First-principles data

crystal	space group	case	theory	computed band gap [eV]	experiment
L21 TiCu₂Al	-	-1.6% biaxial strain in the (001) plane	LDA	0.00	-
trigonal HfSi₅C₄Ge₂	No. 156	-	r2SCAN	0.00	-
rhombohedral GaBP₂	No. 160	+1% biaxial strain in the (10-10) plane	LDA	0.15	-
tetragonal WPtNi	No. 107	-	HSEsol	0.00	-
Pb5S2Se3	I4/mmm	-	BEEF-vdW	0.61	-
moganite (SiO₂)	No. 15	-	PBEsol+D3(BJ)	5.98	SiO2 (phase not stated): band gap 8.8 eV
TaIr2Cu	Immm	-	GAM	0.00	-
trigonal CsCdTlCl₆	No. 149	-	r²SCAN+rVV10	2.90	-
trigonal TiMo₃S₄Te₄	No. 156	+1% uniaxial strain along [11-20], other dimensions held	LDA	0.00	-
tetragonal La₂InCd	No. 123	-	HISS	0.00	-
tetragonal LaCuN	No. 131	-	optB88-vdW	0.00	-
ScPdIn2	P4/mmm	-	LDA	0.00	-